First-principles data

DFT (r2SCAN) predicts that CuNa₅O₂Te (No. 123) (species: Na) has an energy to give off solid Na of 0.97 eV per Na atom and a mass that the first step gives off as Na of 11.3 %.